Simulation summary

Dy1 Mg2 Ru1(010) in Pnma was studied in the study of adsorption in HSE06 (starting from r²SCAN's structures), where its adsorption energy of H by HSE06 equals -0.91 eV, its adsorption energy of N by HSE06 equals -0.81 eV and its adsorption energy of H less that of N by HSE06 equals -0.096 eV.
The (100) surface of K3Zn2O4 in C2/c was studied in the study of adsorption in HSE06 (starting from r²SCAN's structures), where its adsorption energy of H by HSE06 equals -2.52 eV.
Ca1 I3 In1(010) in Cmcm was studied in the study of adsorption in HSE06 (starting from r²SCAN+rVV10's structures), where its adsorption energy of H by HSE06 equals 1.37 eV.
Bi2 Pb3 Te6(0001) in R-3m was studied in the study of adsorption in HSE06 (starting from r²SCAN+rVV10's structures), where its adsorption energy of H by HSE06 equals 1.24 eV.
Ba1 Cu4 Ge2(0001) in R-3m was studied in the study of adsorption in HSE06 (starting from r²SCAN's structures), where its adsorption energy of H by HSE06 equals -0.341 eV, its adsorption energy of CO by HSE06 equals -0.49 eV and its adsorption energy of H less that of CO by HSE06 equals 0.15 eV.
Within the study of adsorption in HSE06 (starting from r²SCAN's structures), hexagonal Pd2Ge(11-21) in P-62m is found to have an adsorption energy of H by HSE06 of -0.53 eV.
Within the study of adsorption in HSE06 (starting from r²SCAN's structures), zinc-blende carborundum(110) (remark: at this coverage) is found to have an adsorption energy of H by HSE06 of -1.07 eV.
Ag6 Au1 Sn1(001) in Pmm2 was studied in the study of adsorption in HSE06 (starting from r²SCAN+rVV10's structures), where its adsorption energy of H by HSE06 equals 0.10 eV.
Within the study of adsorption in HSE06 (starting from r²SCAN's structures), Cd1 Cu2 S2 Si1 Te2(100) in C2 is found to have an adsorption energy of H by HSE06 of 1.42 eV.
Within the study of adsorption in HSE06 (starting from r²SCAN's structures), the (101) surface of L10 CuAu in P4/mmm is found to have an adsorption energy of H by HSE06 of -0.01 eV, an adsorption energy of S by HSE06 of -0.56 eV and an adsorption energy of H less that of S by HSE06 of 0.55 eV.
O4 Sn1 Ti1(100) in Cmmm was studied in the study of adsorption in HSE06 (starting from r²SCAN's structures), where its adsorption energy of H by HSE06 equals -1.23 eV.
Cu1 Ge3 La2 Ni4(112) in P-4m2 was studied in the study of adsorption in HSE06 (starting from r²SCAN's structures), where its adsorption energy of H by HSE06 equals -0.70 eV, its adsorption energy of CO by HSE06 equals -1.606 eV and its adsorption energy of H less that of CO by HSE06 equals 0.91 eV.
Within the study of adsorption in HSE06 (starting from r²SCAN's structures), the (100) surface of Zr5Ge2Sb2 in Cmcm is found to have an adsorption energy of H by HSE06 of -1.12 eV, an adsorption energy of OH by HSE06 of -2.017 eV and an adsorption energy of H less that of OH by HSE06 of 0.89 eV.
Hg1 Na4 O3(13-1) in C2/c was studied in the study of adsorption in HSE06 (starting from r²SCAN's structures) (remark: at this coverage), where its adsorption energy of H by HSE06 equals -0.74 eV.
Within the study of adsorption in HSE06 (starting from r²SCAN's structures), Ba3 O7 Sn2(001) in I4/mmm (remark: at this coverage) is found to have an adsorption energy of H by HSE06 of 0.78 eV.
Within the study of adsorption in HSE06 (starting from r²SCAN's structures), Au12 La2 Pd5(01-12) in R-3m is found to have an adsorption energy of H by HSE06 of -0.339 eV.
Na1 Rb2 Sb1 Se4(110) in I-42m was studied in the study of adsorption in HSE06 (starting from r²SCAN+rVV10's structures), where its adsorption energy of H by HSE06 equals 0.72 eV.
Within the study of adsorption in HSE06 (starting from r²SCAN+rVV10's structures), Ag1 Cd2 In1 Se4(102) in I-42m (slab: large) (remark: at this coverage) is found to have an adsorption energy of H by HSE06 of 0.87 eV.
B1 Ga1 O4 Pb1(101) in Pnma was studied in the study of adsorption in HSE06 (starting from r²SCAN's structures), where its adsorption energy of H by HSE06 equals 0.19 eV.
Within the study of adsorption in HSE06 (starting from r²SCAN's structures), Al1 Co2 Sn2(0001) in P-3m1 is found to have an adsorption energy of H by HSE06 of -0.092 eV, an adsorption energy of CO by HSE06 of -0.97 eV and an adsorption energy of H less that of CO by HSE06 of 0.88 eV.
Pt3 Si2(130) in Cmcm was studied in the study of adsorption in HSE06 (starting from r²SCAN's structures), where its adsorption energy of H by HSE06 equals -0.40 eV, its adsorption energy of CO by HSE06 equals -0.795 eV and its adsorption energy of H less that of CO by HSE06 equals 0.40 eV.
Within the study of adsorption in HSE06 (starting from r²SCAN's structures), N4 Sc1 Zr4(31-2) in C2/m is found to have an adsorption energy of H by HSE06 of -0.73 eV.
Within the study of adsorption in HSE06 (starting from r²SCAN's structures), the (131) surface of Zr5TiN6 in C2/m is found to have an adsorption energy of H by HSE06 of -0.28 eV, an adsorption energy of S by HSE06 of -1.71 eV and an adsorption energy of H less that of S by HSE06 of 1.43 eV.
The (11-26) surface of Hf3Zr9O4 in R32 was studied in the study of adsorption in HSE06 (starting from r²SCAN's structures), where its adsorption energy of H by HSE06 equals -1.46 eV.
Hf1 Rh1 Sn1(11-21) in P-62m was studied in the study of adsorption in HSE06 (starting from r²SCAN's structures), where its adsorption energy of H by HSE06 equals -0.887 eV.
The (110) surface of Zr4Rh2N in Fd-3m was studied in the study of adsorption in HSE06 (starting from r²SCAN's structures), where its adsorption energy of H by HSE06 equals -1.125 eV.
Within the study of adsorption in HSE06 (starting from r²SCAN's structures), Ga1 Hf1 Rh2(112) in I4/mmm is found to have an adsorption energy of H by HSE06 of -0.64 eV, an adsorption energy of S by HSE06 of -1.724 eV and an adsorption energy of H less that of S by HSE06 of 1.09 eV.
Within the study of adsorption in HSE06 (starting from r²SCAN+rVV10's structures), Cu1 N2 Ti4(130) in Cmcm is found to have an adsorption energy of H by HSE06 of -1.32 eV.
Within the study of adsorption in HSE06 (starting from r²SCAN's structures), Ni1 Pd1 Si2(110) in Pmc2_1 is found to have an adsorption energy of H by HSE06 of -0.692 eV, an adsorption energy of CO by HSE06 of -0.77 eV and an adsorption energy of H less that of CO by HSE06 of 0.07 eV.
Pb3 Sn1 Te4(110) in P4/mmm was studied in the study of adsorption in HSE06 (starting from r²SCAN+rVV10's structures) (remark: at this coverage), where its adsorption energy of H by HSE06 equals 0.96 eV.
Within the study of adsorption in HSE06 (starting from r²SCAN+rVV10's structures), Cu1 K1 S3 Zr1(130) in Cmcm is found to have an adsorption energy of H by HSE06 of 0.71 eV.
Ag1 In1 Te4 Zn2(001) in I-42m was studied in the study of adsorption in HSE06 (starting from r²SCAN+rVV10's structures), where its adsorption energy of H by HSE06 equals 1.47 eV.